Computed values

formula  space group  method  remark  bulk over shear modulus  longitudinal sound speed [km/s]  transverse sound speed [km/s]  mean sound speed [km/s]  Debye temperature [K]  minimum lattice thermal conductivity [W/(m K)]
MgZr4Co2In4  P2/m, #10  DFT (r2SCAN)  metallic, and in good metals electrons carry most of the heat  1.85  4.66  2.61  2.91  317  0.74
FeNi6Pt5  Immm, #71  DFT (r2SCAN)  metallic, and in good metals electrons carry most of the heat  2.62  4.79  2.41  2.70  343  0.97
LaCr2Si2C  P4/mmm  DFT (r2SCAN)  metallic, and in good metals electrons carry most of the heat  1.40  6.96  4.21  4.65  562  1.4
YIn2Sn  P4/mmm, #123  DFT (r2SCAN)  metallic, and in good metals electrons carry most of the heat  2.81  3.54  1.74  1.95  199  0.46
Ba3Ga2TiO8  P-3m1, #164  DFT (r2SCAN)  -  1.98  5.72  3.14  3.50  424  1.1
Mg4Ag2ZnGa2  P-1, #2  DFT (r2SCAN)  metallic, and in good metals electrons carry most of the heat  2.22  4.31  2.29  2.56  288  0.71
Sn4S5  I4/m  r²SCAN+rVV10  metallic, and in good metals electrons carry most of the heat  2.43  4.15  2.14  2.40  247  0.56
RbFeSe2  C2/c  r²SCAN+rVV10  -  2.19  2.77  1.48  1.65  160  0.34
SrGeO3  P2_1/c, #14  DFT (r2SCAN)  -  1.97  4.47  2.46  2.74  326  0.83
ZnAs  Cm, #8  DFT (r2SCAN)  metallic, and in good metals electrons carry most of the heat  2.20  4.26  2.27  2.53  275  0.65
Ti2FeIr  Fm-3m, #225  DFT (r2SCAN)  metallic, and in good metals electrons carry most of the heat  2.26  5.52  2.91  3.26  400  1.1
La6GeSe5  C2/m  r²SCAN+rVV10  metallic, and in good metals electrons carry most of the heat  1.86  4.43  2.48  2.76  269  0.56